DFT results

DFT (LDA) run on NbVN2 in Pmc21 finished: computed band gap = 0.00 eV
optB88-vdW run on Cu₂GaAl₂ in P3̄m1 finished: mean atomic volume = 15.5 A^3/atom
DFT-PBEsol run on Mg₃ZnSeTe₃ in R3m (remark: without LO-TO splitting) finished: highest optical phonon frequency at Γ = 304 cm⁻¹
DFT-r2SCAN run on Ba2AuO4 in I4/mmm finished: computed band gap = 0.00 eV
rVV10 run on WHf₃Se₈ in P6̄m2, in the WHf₃S₈ lattice finished: lowest Γ-point phonon frequency excluding acoustic modes (imaginary reported as negative) = 16.28 cm⁻¹
HISS run on NaFe₂IO₆ in R3 finished: bulk elastic modulus = 78 GPa
DFT-HSE06 run on CuHg₂GaSe₃S in Cm finished: mean atomic volume = 24.7 A^3/atom
DFT-r2SCAN run on CaInAlGe₂ in P3m1, in the SrInAlGe₂ lattice finished: lowest Γ-point phonon frequency excluding acoustic modes (imaginary reported as negative) = 59.93 cm⁻¹
DFT-PBEsol run on LiCdPTe₄ in I4̄, -1.6% [110] uniaxial strain (remark: without LO-TO splitting) finished: highest optical phonon frequency at Γ = 354 cm⁻¹
optB88-vdW run on WPt₅ in P6̄2m, +2% [11̄00] uniaxial strain finished: mean atomic volume = 15.8 A^3/atom
r²SCAN+D3(BJ) run on PdSnS₄ in C2/m (remark: without LO-TO splitting) finished: highest optical phonon frequency at Γ = 342 cm⁻¹
WC run on SnGeSi₂O₈ in Immm finished: computed band gap = 1.95 eV
DFT-HSE06 run on Cs2SrMnBr6 in Fm-3m finished: crystallographic density Dx = 3.988 g/cc, ⟨dNN⟩ = 2.994 angstrom, lattice parameter a = 11.39 angstrom, mean bond length between the Mn site and its 6 nearest neighbours = 2.696 angstrom
DFT-PBEsol run on Cu2CoCrO4 in C2/m finished: shortest center-to-vertex distance in the O coordination polyhedron = 1.828 angstrom, maximum first-shell O–neighbour separation r_max = 1.966 angstrom
DFT-PBEsol run on HfZrNb₂Si₂ in I4mm finished: mean atomic volume = 17.5 A^3/atom
DFT-HSE06 run on Sn3InN in Pm-3m finished: mean atomic volume = 22.1 A^3/atom
DFT-HSE06 run on HgTl₂PbBr₄ in C2/m, -0.75% (010) biaxial strain finished: computed band gap = 2.42 eV
PET-OMAD-S (machine-learned potential) run on CaHfTiPt₂ in I4̄m2 finished: mean atomic volume = 21.0 A^3/atom
DFT-HSE06 run on VNi₆Bi in P4/mmm finished: lowest Γ-point phonon frequency excluding acoustic modes (imaginary reported as negative) = 66.17 cm⁻¹
DFT-PBEsol run on chalcopyrite CuBSe₂ in I4̄2d, -1.5% [001] uniaxial strain finished: energy relative to the unstrained structure = 1.011 meV/atom, longitudinal stress in uniaxial tension (+) or compression (−) = -1.261 GPa
MEAM (force field) run on 33R-silicon carbide in R3m, +3% (0001) biaxial strain finished: energy relative to the unstrained structure = 32.88 meV/atom, mean biaxial stress (tension positive) = 16.12 GPa
PET-OMat-S (machine-learned potential) run on Cd₂Ag₃ in Immm, -3% [001] uniaxial strain finished: lowest Γ-point phonon frequency excluding acoustic modes (imaginary reported as negative) = 40.98 cm⁻¹
GFN1-xTB (tight binding) run on BeAg2Br4 in I-42m finished: bulk elastic modulus = 18 GPa
DFT-PBEsol run on Rb₂GeSeTe in P2₁/m finished: polycrystalline shear wave velocity = 1.199 km s⁻¹, Debye temperature from elastic constants = 118.6 K